Computed values

ZrAl3 in I4/mmm, D023 structure, in shear on (001) along [010], other stresses relaxed by DFT (PBEsol) (remark: not checked against measurements) -> engineering shear strain at peak shear stress 24.5 %
Mo(110) with no preadsorbed species, band of the antisymmetric deformation of CH3 bonded to Mo and Si (the higher in wavenumber of 2 such; 2 modes per cell) at the reacting site before the step F* + SiMe3* → SiMe3F (earlier: SiMe3F dissociates at its bond to F), slab model with a cell area of 1.1 nm² by r2SCAN+rVV10 (remark: such values missed their lab check in r2SCAN+rVV10) -> ω_harm (intensity-weighted mean) 1456 cm-1, harmonic frequency with H replaced by D 1055 cm-1
bare Ag(111), ordered monolayer of the phosphonic acid C12H24F3O3P (R-PO(OH)2 → RPO3H* + ½ H2, R = 12,12,12-trifluorododecyl), 3.97 molecules per nm², 2 per cell by rev-vdW-DF2 (remark: this kind of calculation missed its lab check) -> coating thickness t (highest atom of the surface before coating to highest atom of the monolayer, H ignored) 15.3 Å
theta-Al2O3, missing aluminum atom, aluminum site having 4 oxygen neighbours, mean distance 1.77 Å, excess of spin-up over spin-down worth 1 μB at charge -2 and 0 μB at charge -3 by HSE06 hybrid DFT (remark: an unsure charge correction; from an extrapolated curve; such barriers missed their lab check, and real ones can be far lower) -> classical barrier for hole capture at charge state -3 (configuration-coordinate diagram) 0.28 eV
polar orthorhombic (Pca21) Hf0.5Zr0.5O2 with Sr on 3.12% of the cation sites and compensating vacancies on 1.56% of the O sites, (001) film at +1% biaxial strain, one quasi-random Zr16Hf15SrO63 cell, lowest unconstrained path found for polarization reversal in 32 formula units by r2SCAN+rVV10 -> saddle-point volume per cation site 34.49 Å^3, calculated band gap E_g (at the transition state) 4.0 eV
pre-reaction complex of the gas-phase protolysis RhF6 + CH3CH2OH → Rh(CH3CH2O)F5 + HF, quartet PES by PBE0-D3(BJ)//ωB97X-D3(BJ) (remark: not checked against measurements) -> relative enthalpy at 298 K (vs. separated reactants) -136.6 kJ/mol
Al2O3/Si(001) interface, O vacancy (charge 0; 2.8 Å into the amorphous Al2O3 from the interface; nearest its centre are Al at 1.6 Å, Al at 1.7 Å and Al at 2.2 Å) in a stack by PBEsol on HSE06 geometries (remark: atoms' shifts narrowly missed their lab check; one small model of the interface) -> initial-state Al 2p binding energy shift due to the defect, for a single atom 1.6 Å from the defect centre 0.19 eV, initial-state Al 2p binding energy shift due to the defect, for a single atom 1.7 Å from the defect centre -0.23 eV, initial-state Al 2p binding energy shift due to the defect, for a single atom 2.2 Å from the defect centre 0.17 eV, initial-state O 1s binding energy shift due to the defect, for a single atom 2.3 Å from the defect centre 0.52 eV, initial-state O 1s binding energy shift due to the defect, for a single atom 2.4 Å from the defect centre 0.45 eV, initial-state O 1s binding energy shift due to the defect, for a single atom 2.6 Å from the defect centre 0.06 eV
gaseous Ir(PF3), name: (trifluorophosphine)iridium by G0W0@ωB97X-D3(BJ)//ωB97X-D3(BJ) (remark: not checked against measurements) -> binding energy of occupied level 7 counted down from the HOMO, degenerate levels counted once 14.1 eV, binding energy of occupied level 8 counted down from the HOMO, degenerate levels counted once 15.6 eV, binding energy of occupied level 9 counted down from the HOMO, degenerate levels counted once 16.0 eV, binding energy of occupied level 10 counted down from the HOMO, degenerate levels counted once 17.2 eV, binding energy of occupied level 11 counted down from the HOMO, degenerate levels counted once 18.5 eV, binding energy of occupied level 12 counted down from the HOMO, degenerate levels counted once 19.2 eV
Pca2_1 Hf0.5Zr0.5O2(001) ferroelectric capacitor with RuAl(110) top and bottom electrodes in short circuit, 8 cation planes, ordered alloy, strained CsCl-type RuAl (film lattice), abrupt monodomain, P vs cubic fluorite, +1/2 F per outermost cation at the top interface, P away from the top interface by RPBE on r2SCAN+rVV10 geometries (remark: not checked against measurements) -> top-contact Schottky barrier for electrons minus that of the stoichiometric contact -0.08 eV
amorphous In-Ga-Zn oxide (In:Ga:Zn = 10:1:1), In atom (bonded to 6 O; 3.38 Å from the defect) at interstitial H (charge -1; as a hydroxyl; nearest metals In at 2.7 Å, In at 2.8 Å, Zn at 2.9 Å, In at 3.2 Å and In at 3.3 Å) by HSE06 on r2SCAN geometries (remark: such values missed their lab check, which had only other elements; a learned potential made the glass; it may ionize in a larger cell; metals trap two of the electrons, and in HSE06 such forms are almost never as stable as charge +1) -> quadrupole coupling constant C_Q of ¹¹⁵In 202 MHz
SiH3SiH2 adsorbed on Si-terminated NiSi2(111) precovered with 1.7 PF3 per nm², 1.15 nm² cell by rev-vdW-DF2 (remark: an adsorbed state may be short-lived) -> q_Bader(ads) 0.04 e, ΔΦ_ads 0.07 eV, harmonic ν_max of the adsorbate 2141 cm-1
zinc-blende GaP in F-43m, Ta on Ga's site, charge 0, spin 1, about Td symmetry, nucleus: Ta with 4 P at 2.42 to 2.43 Å, part of the defect and with the most spin by DD-PBE0 on HSE06 geometries (remark: transition-metal guests' couplings missed their lab check; much of the isotropic part may be the PAW potential's error; the PAW potential made test molecules' isotropic parts too large; the orbital term is left out, and may be large; the isotropic part lacks core polarization) -> isotropic hyperfine interaction parameter for tantalum-181 -181 MHz